Calculated properties

Formula & Symmetry & Method & Remark & Result \\
\hline
WTeSe/MoSe2 bilayer & - & r2SCAN+rVV10 & - & interlayer binding energy 17.4 meV/Å^2; interlayer separation 3.53 Å; interface dipole potential step -0.0196 eV \\
Fm-3m Pt (111)/P2/c ZnWO4 (010) interface & - & r2SCAN+rVV10 & - & closest atomic contact across the interface 2.20 Å; interfacial dipole energy 0.804 eV \\
P3121 GaPO4 (0001)/I-42d SiO2 (101) interface & - & r2SCAN+rVV10 & - & closest atomic contact across the interface 1.65 Å \\
O3Te & Fd-3m, No. 227 & r2SCAN+rVV10 & - & magnetic moment 0.00 μB/atom \\
P63/mmc Nb4AlC3 (0001)/P-4m2 AlInAs2 (112) [zincblende (110)] interface & - & r2SCAN+rVV10 & - & closest atomic contact across the interface 2.60 Å; interfacial dipole energy 0.319 eV \\
Im-3m K(110) on P6/mmm TaB2(10-11) & - & r2SCAN+rVV10 & - & ideal work of separation 1.01 J/m2; closest atomic contact across the interface 2.93 Å; contact potential difference -2.07 eV \\
P63mc PbI2 (0001) [4H polytype]/P4/mmm K2PdCl4 (100) interface, lattice match 2 & - & r2SCAN+rVV10 & - & ideal work of separation 0.134 J/m2; closest atomic contact across the interface 3.48 Å; interfacial dipole energy 0.516 eV \\
Im-3m Cs (110)/R-3m PtTe (0001) interface & - & r2SCAN+rVV10 & - & ideal work of separation 0.877 J/m2; closest atomic contact across the interface 3.51 Å; contact potential difference -2.62 eV \\
F-43m YPtSb (110) covered by F-43m TiCoSb (110) & - & r2SCAN+rVV10 with HSE06 band edges & - & valence band step from YPtSb to TiCoSb -0.781 eV; conduction band step from YPtSb to TiCoSb -0.0231 eV \\
Al2NiZn & P4/mmm, No. 123 & r2SCAN & - & mean atomic volume 13.5 A^3/atom \\
P4/mmm TiAl(110) on Pm-3m BaSnO3(110), fit 2 & - & r2SCAN+rVV10 & this method failed a lab check: work of separation & ideal work of separation 2.55 J/m2 \\
R-3m RbLaO2 (10-14) covered by Fm-3m KF (100) & - & r2SCAN+rVV10 with HSE06 band edges & - & valence band step from RbLaO2 to KF -3.47 eV; conduction band step from RbLaO2 to KF 0.186 eV \\
Pm-3m NdZn (110)/Pbca HfO2 (011) interface & - & r2SCAN+rVV10 & - & closest atomic contact across the interface 2.31 Å; interfacial dipole energy 0.393 eV \\
I4/mcm Ba3SiO5 (001) covered by Fm-3m NaF (100) & - & r2SCAN+rVV10 with HSE06 band edges & - & valence band step from Ba3SiO5 to NaF -5.26 eV; conduction band step from Ba3SiO5 to NaF -1.36 eV \\
Fm-3m Ag(111) on F-43m ZnS(111)B, fit 2 & - & r2SCAN+rVV10 & - & closest atomic contact across the interface 2.48 Å; interfacial dipole energy -0.269 eV \\
Pbam Bi2Al4O9 (010) covered by C2/m Ga2O3 (100) & - & r2SCAN+rVV10 with HSE06 band edges & - & valence band step from Bi2Al4O9 to Ga2O3 -0.765 eV; conduction band step from Bi2Al4O9 to Ga2O3 -0.457 eV \\